Formula, Space group, System, Theory, Remark, Result
Si_2O≡Si dangling bond near the Si(001)/HfO2 interface, -, "0.6 Å into the Si from interface 2, the lower (001) face of Si against HfO2, total charge 0, reaction: Si-H + H2O → Si-OH + H2", HSE06, one path at one site in one model; not checked against measurements, "energy difference between final and initial states, E_f − E_i -0.78 eV"
conversion of adsorbed N2H4 to adsorbed NH2NH plus adsorbed hydrogen on Rh(211) covered beforehand by 1.7 hfac per nm², -, "1.78 nm² cell, hfac: hexafluoroacetylacetonate", r²SCAN+rVV10//rev-vdW-DF2, "the same calculation in rev-vdW-DF2 missed its lab check on clean surfaces' barriers; the layer rearranges into a higher form than its reference, and a lower one may exist; the layer has a lower arrangement that the search missed; the barrier may be too high, as the path starts above the reactants' lowest state; the search may have missed a lower arrangement of the layer; the slab's lower magnetic state isn't used", "intrinsic activation energy of the surface step, from the adsorbed reactant 1.42 eV; reverse activation energy relative to the separately adsorbed products 1.34 eV"
the aqueous oxidation of the Si-Si bond of SiH2(OH)-SiH3 (a cluster model of silicon) by H2O2 with F⁻, -, "3 further explicit waters, etchant at 1 mol/L, its parts already together, multistep oxidation", DLPNO-CCSD(T)/CBS//B3LYP-D4 plus ωB97M-V/SMD solvation, this method missed its lab check, maximum Gibbs energy rise from the reactants or any minimum to a later transition state at 25 °C 58.4 kJ mol⁻¹; per-bond log10 TST rate (rate in s⁻¹) for 1 M preassociated etchant at T = 25 °C 2.6
Pt at the Σ5 symmetric tilt grain boundary on the (310) plane with [001] tilt axis in fcc Cu, -, "solute on the Cu site 1.6 Å away from the interface plane, boundary area of 0.81 nm² per solute atom", r²SCAN, this method missed its lab check, "solute binding energy relative to a substitutional site in bulk Cu, negative if bound -0.03 eV"
rutile (TiO2), -, "Mo-for-Ti substitution, net spin moment: 2 μB for charge 0, 3 μB for charge -1, metastable defect configuration for charge 0", DD-r²SCAN, depends on the cell's size; the host also self-traps holes; such values missed their lab check, vertical emission energy for radiative hole capture at charge state -1 2.02 eV; optical ionization energy (vertical) for hole detrapping from charge 0 3.38 eV
a regular Ga-O bond near the interface of Al2O3 on Al0.25Ga0.75N(0001), -, "0.1 Å into the amorphous Al2O3 from interface 1, the Ga face, (0001), of Al0.25Ga0.75N against Al2O3, total charge 0, reaction: Ga-O + H2 → Ga-H + H-O", r²SCAN, one path at one site in one model; not checked against measurements, energy of the initial state with respect to the neutral site plus free H2 1.75 eV; transition-state energy relative to the isolated neutral site and gas-phase H2 2.76 eV; final-state energy relative to the isolated neutral site and gas-phase H2 2.30 eV
WHCl4 + H2 → WH2Cl3 + HCl (gas-phase protonolysis), -, -, transition-state theory with Eckart tunneling on r²SCAN-D4//ωB97X-D3(BJ) (ωB97X-V for some structures), the same calculation in ωB97M-V missed its lab check on rates; strong spin-orbit coupling is left out, "log10 rate constant (cm3 molecule-1 s-1, 100 °C, high-P limit) -23.6; log10 rate constant (cm3 molecule-1 s-1, 200 °C, high-P limit) -21.2; log10 rate constant (cm3 molecule-1 s-1, 300 °C, high-P limit) -19.5; log10 rate constant (cm3 molecule-1 s-1, 400 °C, high-P limit) -18.4"
hydroxylated m-HfO2(-111) with 2.3 terminal and 2.3 bridging OH groups per nm², -, "band of the Hf-O stretch of OH bonded to two Hf (mixed with the antisymmetric Hf-O stretch of O bonded to four Hf; antisymmetric Hf-O stretch of O bonded to C and two Hf; one mode per cell) at the reacting site after the step O-H* + Hf(OMe)4 → O-Hf(OMe)3* + MeOH, cell area 1.3 nm²", rev-vdW-DF2, the product may have lower forms, average length of the stretching bonds 2.111 Å
β-Si3N4(0001) surface with 6.0 NH2/nm² and 6.0 NH/nm², -, "reaction N-H* + Ta(OEt)5 → N-Ta(OEt)4* + EtOH (first ligand exchange), 1.50 nm² supercell", r²SCAN+rVV10, -, final length of the Ta-N bond formed in the reaction 1.95 Å
S on the Al site at the coincidence interface between RuAl(110) and O-terminated α-quartz SiO2(0001), -, "preferred site, area per solute 1.26 nm², surface cell ratio 10:6, relative rotation 0°, residual SiO2 strain 1.1% / -1%", r²SCAN, "an idealized interface, with no sites tried inside the SiO2; the partner has distorted; may not be fully relaxed; the host has moments that may be an artifact; the interface was relaxed in a higher electronic state", shortest S-Ru distance from the solute 2.28 Å; shortest S-Al distance from the solute 2.42 Å; shortest S-O distance from the solute 3.13 Å; net atomic charge of the S solute (Bader) -0.89 e; V_Voronoi of the S solute 17.6 Å³
amorphous InGaZnO4 slab bearing 6.9 OH per square nanometer of surface, -, "band of the symmetric C-H stretch of CH3 bonded to C (3 modes per cell) at the reacting site after the step O-H* + Si(OEt)4 → O-Si(OEt)3* + EtOH, cell area 1.2 nm²", rev-vdW-DF2, "such values missed their lab check in r2SCAN+rVV10; one small patch, and a learned potential made the glass; the product may have lower forms", harmonic band position averaged over modes with intensities as weights 2929 cm^-1
Ag-for-N substitution at one site 4.3 Å below the TiN(100) surface, -, -, rev-vdW-DF2, this method missed its lab check on pure metals, "energy to substitute Ag for N, with Ag from Ag(s) and N released as gaseous NH3 minus 3/2 H2 8.11 eV"
amorphous oxide of Ga and Zn in the atomic ratio 1:5, -, "O atom (bonded to 1 Ga and 2 Zn at 1.85 to 1.98 Å), non-defective cell, melt-quench realization 3", LAK on r²SCAN geometries, such values missed their lab check; a learned potential made the glass, ¹⁷O quadrupolar coupling constant C_Q 4.51 MHz
V_O near the orthorhombic HfO2(100)/amorphous Al2O3 interface, -, "d = 0.1 Å from interface 2 into a-Al2O3, first shell 2 Al / 2 Hf", TASK, one site in one model; a metastable level in HSE06; a lower structure may be missing; the same calculation in HSE06 missed its lab check, defect charge transition energy (+2/+1) above the valence band edge of orthorhombic HfO2 4.06 eV
thermal ALD cycle MoO2Br2 / purge / Si2H6 / purge for Mo on Mo(111), -, "doses: 10 Pa for 2 s then 100 Pa for 10 s, with 5 s purges", a mean-field microkinetic model on optB88-vdW//rev-vdW-DF2 (worse than guessing on published processes), "this model missed its lab check; a real surface may go on oxidising; no growth of Mo, with solid SiO2 favoured; that may be false, as this functional puts deposition too far uphill", net Mo growth per cycle at 100 °C 0.00 atoms/nm²; net Mo growth per cycle at 200 °C 0.00 atoms/nm²; net Mo growth per cycle at 300 °C 0.00 atoms/nm²; net Mo growth per cycle at 400 °C 0.00 atoms/nm²
vapor-phase conversion of Si(CH3)3(OCH3) and Al(CH3)3 into Si(CH3)4 and Al(CH3O)(CH3)2 by exchange of ligands, -, -, ωB97M-V//ωB97X-D3(BJ), not checked against measurements, ΔH‡(298 K) relative to separated reactants on the singlet surface 44.7 kJ mol⁻¹
intralayer Co interstitial in free-standing monolayer InSe, -, -, rev-vdW-DF2, not checked against measurements, binding energy of the free neutral atom to the sheet (positive if bound) 3.35 eV
"thermal Ir ALD recipe on Ir(111) with an Ir(HFAC)(CO)2 dose, then a dose of O2, then one of H2", -, "doses: 10 Pa for 2 s then 100 Pa for 10 s then 100 Pa for 10 s, with 5 s purges, hfac: hexafluoroacetylacetonate", a mean-field microkinetic model on optB88-vdW//rev-vdW-DF2 (worse than guessing on published processes), "this model missed its lab check; the model has no sink for the precursor's carbon, so any that stays limits growth; self-limited growth", net Ir growth per cycle at 200 °C 1.9 atoms/nm²; net Ir growth per cycle at 300 °C 2.9 atoms/nm²
INT2 for Ge–O bond cleavage in Ge(OH)3-OGe(OH)3 (GeO2 cluster model) by aqueous HF2⁻, -, "6 further explicit waters, etchant at 1 mol/L, associative path; at this point: adduct", B3LYP-D4/C-PCM, -, distance between the central Ge and the leaving O 2.023 Å; Ge–F bond distance (new bond) 1.842 Å; new bond–leaving group bond angle 176 degrees
reaction ScCp3(g) + 9/2 SiH2I2(g) → ScSi(s) + 7/2 SiI2(g) + 15/2 C2H2(g) + 9/2 H2(g) + 2 I(g), -, -, ωB97M-V with measured sublimation enthalpies and rev-vdW-DF2's formation energy of the solid, this method missed its lab check, enthalpy of reaction at 298 K 24.08 eV
gas-phase ion-pair formation e⁻ + TeH(NHtBu) → TeH⁻ + NHtBu⁺ (rearranged) + e⁻, -, -, CCSD(T)//ωB97X-D3(BJ), not checked against measurements, thermochemical threshold E_th(0 K) 5.00 eV
Si2N2O, Cmc2_1, "Mn-for-Si substitution, charge 0, spin 3/2, about C1 symmetry, nucleus: Si with 1 O at 1.62 Å and 3 N at 1.70 to 1.73 Å, 3.02 Å from the atom with the most spin", HSE06, -, Voronoi atomic spin population ρ 0.012 electrons; s-projected spin magnetization within the atom's PAW sphere 0.002 electrons; PAW-sphere p spin population of the atom 0.005 electrons; atomic d spin population ρ_d (PAW sphere) 0.003 electrons
"attack by H2O2, with retention of its O–O bond, that ruptures the Si–O bond of a SiF3-OSiH3 cluster representing SiO2 in aqueous medium", -, "3 extra explicit H2O, [etchant] = 1 M, associative pathway", PBE0-D3(BJ)/SMD//B3LYP-D4, this method missed its lab check, "Gibbs energy ΔG at 25 °C of the third intermediate (an adduct) referenced to infinitely separated reactants 53.1 kJ mol⁻¹; ΔG(isolated reactants → Si–O cleavage TS4) at 25 °C 64.2 kJ mol⁻¹; relative Gibbs energy of the post-reaction complex (25 °C, separated reactants as zero) 40.6 kJ mol⁻¹"
WOF3(ads) on Si-terminated t-WSi2(112) (O precoverage = 12.1 nm⁻²), -, surface cell area 1.24 nm², optB88-vdW//rev-vdW-DF2, "the same calculation in rev-vdW-DF2 missed its lab check on clean surfaces; the surface itself rearranges; the layer rearranges into a higher form than its reference, and a lower one may exist; an adsorbed state may be short-lived; may include a further rebuilding of the surface", adsorption energy penalty vs. the clean surface (positive = weaker binding) 1.53 eV